{"formula": "Cd5HgSSe5", "sg": "R3", "case": "Sb substituting for Se (site 2 of 3), 1 in 20", "xc": "SCAN+rVV10", "theoretical electronic gap between occupied and empty levels [eV]": 0.181}
{"formula": "CuO2F2", "sg": "C2/m", "case": "Cu-site Sn, doped with 25% tin", "xc": "rVV10", "theoretical electronic gap between occupied and empty levels [eV]": 0.000}
{"formula": "Cu2ZnSnS4", "sg": "I-4", "case": "P substituting for Zn, 1 in 4", "xc": "DFT (PBEsol)", "theoretical electronic gap between occupied and empty levels [eV]": 0.000}
{"formula": "V2Nb3Ta2N7", "sg": "P3m1", "case": "N-site P (site 1 of 7), doped with 14.3% phosphorus", "xc": "DFT (PBEsol)", "theoretical electronic gap between occupied and empty levels [eV]": 0.000}
{"formula": "ordered In0.75Al0.25As0.5Sb0.5", "sg": "Pm", "xc": "DFT (PBEsol)", "theoretical electronic gap between occupied and empty levels [eV]": 0.000}
{"formula": "α-Mg2C3", "case": "Mg-site Re, doped with 12.5% rhenium", "xc": "DFT (PBEsol)", "theoretical electronic gap between occupied and empty levels [eV]": 0.000}
{"formula": "MgHg3Se4", "sg": "P-43m", "case": "Bi substituting for Se, 1 in 16", "xc": "vdW-DF3-opt2", "theoretical electronic gap between occupied and empty levels [eV]": 0.000}
{"formula": "ordered In1.5Ga0.5NAs", "sg": "Cm", "case": "neutral H at an interstitial site, simulation box of 48 atoms", "xc": "optB88-vdW", "theoretical electronic gap between occupied and empty levels [eV]": 0.000}
{"formula": "ZnHgCdS3", "sg": "Pmm2", "case": "neutral antisite Zn on the S sublattice (next to 1 Cd, 2 Hg and 1 Zn), simulation box of 24 atoms", "xc": "HISS", "remark": "doubtful: the k-points may have missed a band edge, or a crossing of bands", "theoretical electronic gap between occupied and empty levels [eV]": 0.721}
{"formula": "ScY2N3", "sg": "P-3m1", "case": "Y-site La, 1 in every 18 substituted", "xc": "DFT (PBEsol)", "theoretical electronic gap between occupied and empty levels [eV]": 0.000}
{"formula": "Cd4CsP3", "sg": "P4/mmm", "case": "neutral vacancy on the P sublattice (4-fold site), simulation box of 32 atoms", "xc": "HSE06 hybrid DFT", "theoretical electronic gap between occupied and empty levels [eV]": 0.000, "maximum local spin moment [μB]": 0.097}
{"formula": "AuRbTe", "sg": "P6_3/mmc", "xc": "HSE06 hybrid DFT", "theoretical electronic gap between occupied and empty levels [eV]": 0.047}
{"formula": "Sn4Si4CGe7", "sg": "P1", "case": "Si-site Sb (site 4 of 4), 1 in every 8 substituted", "xc": "optB88-vdW", "theoretical electronic gap between occupied and empty levels [eV]": 0.000}
{"formula": "Si8CGe7", "sg": "Cm", "xc": "HSE06 hybrid DFT", "theoretical electronic gap between occupied and empty levels [eV]": 0.158}
{"formula": "HfZr4Se10", "sg": "C2/m", "xc": "GFN1-xTB (tight binding)", "remark": "doubtful: it relaxed to a cell whose proportions differ from the given one's by over 8%", "theoretical electronic gap between occupied and empty levels [eV]": 0.047}
{"formula": "Cd5ZnO6", "sg": "C2/m", "case": "As substituting for O (site 1 of 2), 1 in 18", "xc": "r2SCAN meta-GGA", "theoretical electronic gap between occupied and empty levels [eV]": 0.000}